DFT results

r²SCAN+D3(BJ) run on Li4H16As3PC4O12 (space group P1) (remark: doubtful: the cell isn't fully relaxed) finished: excess enthalpy over a mechanical mixture of P21/c LiH₄PCO₃ and P21/c LiH₄AsCO₃ = 0.450 meV per atom